DFT results

| Formula | Space group | System | Method | Remark | Result | experiment |
|---|---|---|---|---|---|---|
| NbPdS6Ta | Cm, no. 8 | two-dimensional (2D) nanosheet, 2-layer stack | r²SCAN+D3(BJ) | - | mean distance to the nearest neighbour 2.399 Å; height between the outermost atoms 9.471 Å; mean spacing of the layers 5.857 Å | - |
| Bi2Te3 (bismuth(III) telluride) | R-3m, no. 166 | two-dimensional (2D) nanosheet, 2-layer stack | r²SCAN+D3(BJ) | - | ionization potential 5.10 eV | Bi2Te3 (R-3m): ionisation energy = 5.3 eV (photoemission threshold) |
| SnSO4 (stannous sulfate) | Pnma, no. 62 | two-dimensional (2D) nanosheet, layer count 1 | DFT-LDA | - | ionization potential 8.44 eV | - |
| ordered Cs0.5K0.5 | P4/mmm, no. 123 | - | MS2 | doubtful: it relaxed to a cell whose proportions differ from the given one's by over 8% | formation energy 0.00 eV per atom | - |
| scheelite calcium tungsten oxide | - | - | GGA-PBEsol | - | lattice constant a 5.223 Å; lattice constant c 11.25 Å; density 6.230 g/cm³; mean distance to the nearest neighbour 1.897 Å; mean distance from Ca to its 8 nearest neighbours 2.435 Å | a = 5.243, c = 11.376 Å (scheelite, single crystal, single-crystal X-ray diffraction), density = 6.062 g/cm³ (scheelite) |
| MoSeTe | P-3m1 | sheet, 1 layer | HSE06@PBE | - | computed smallest direct gap 1.959 eV | - |
| ordered Ge0.5Si0.5O2 | P-421m, no. 113 | (100) slab, 8.7 Å thick layer | HSE | - | ionization potential 9.73 eV | - |
| C54 TiSi2 | Fddd | V substituting for Ti, 12.5% V | GGA-PBEsol | - | density of states within about 0.4 eV of the Fermi level 0.332 states/eV per atom | - |
| Br5ClCu6 | P31m, no. 157 | - | GFN1-xTB (tight binding) | - | longitudinal speed of sound in a polycrystal 3.781 km/s; transverse speed of sound in a polycrystal 1.576 km/s; elastic Debye temperature 184.3 K | - |
| 2H-silicon carbide | P63mc, no. 186 | (10-10) slab, H-terminated 10.7 Å slab | r²SCAN | - | ionization potential 5.16 eV | - |
| HfTiSe2Te2 | P3m1 | neutral Te-on-Se antisite (next to 3 Ti), 24-atom cell | PBE+D3(BJ) | - | density of states within about 0.4 eV of the Fermi level 0.352 states/eV per atom | - |
| AcH2 (actinium dihydride) | Fm-3m, no. 225 | (111) slab, 13.5 Å thick layer | r²SCAN+rVV10 | - | work function 2.29 eV | - |
| otavite (cadmium carbonate) | - | - | r²SCAN | - | lattice constant a 4.963 Å; lattice constant c 16.29 Å; density 4.944 g/cm³; mean distance to the nearest neighbour 1.494 Å; mean distance from Cd to its 6 nearest neighbours 2.305 Å | a = 4.92, c = 16.298 Å (calcite type (otavite), 299 K, X-ray diffraction), density = 5.026 g/cm³ (hexagonal) |
| ordered AlSe0.5S0.5 | Pmn21, no. 31 | (100) slab, 9.4 Å thick layer | PBE0@PBE | - | ionization potential 5.98 eV | - |
| TaAl3 (tantalum trialuminide) | - | film with its surfaces parallel to the (100) planes, thickness ~8 Å, Ga replacing the outermost Al atoms | GGA-PBE | - | mean distance to the nearest neighbour 2.724 Å; height between the outermost atoms 6.059 Å; distance from a replaced site to the nearest atom of the rest of the film 2.731 Å | - |
| Ge2Si2TaTi | C2, no. 5 | (100) slab, 10.6 Å thick layer | DFT-LDA | - | work function 4.54 eV | - |
| AsNbPV | Imm2, no. 44 | (100) slab, 5.0 Å thick layer | SevenNet-0 (machine-learned potential) | - | surface energy 1.67 J/m² | - |
| Ag (elemental silver) | - | (110) slab, 13.2 Å thick layer | GGA-PBE | - | work function 4.15 eV | work function = 4.14 eV (single crystal, (110) face) |
| thortveitite (scandium disilicate) | C2/m, no. 12 | - | GGA-PBE | - | mean distance from Si to its 4 nearest neighbours 1.642 Å | - |
| SnSi2O6 | C2 | neutral Sn vacancy, 36-atom cell | r²SCANh | doubtful | computed widest gap near the Fermi level 2.826 eV | - |
| ordered In0.5Ga0.5Se | P63mc, no. 186 | two-dimensional (2D) nanosheet, layer count 1 | PBE+D3(BJ) | doubtful | ionization potential 5.84 eV | - |
| Ba2CoO6W | Fm-3m, no. 225 | Mg_Co, 1 in every 4 substituted | GGA-PBEsol | - | substitution energy -4.48 eV | - |
| BiSbTe3 | C2/m, no. 12 | - | PBE+D3(BJ) | - | volume 32.6 Å³ per atom | - |
| AlCN2Ti4 | P3m1, no. 156 | - | GGA-PBEsol | - | density of states within about 0.4 eV of the Fermi level 0.349 states/eV per atom | - |